DFT results

tetragonal AgIn2 (space group #139) (under an applied pressure of 2 GPa) was studied in DFT-LDA, where its electronic DOS in a window of about ±0.2 eV centered on the Fermi energy equals 0.383 states/eV per atom and its average vF equals 12.13 10⁵ m/s.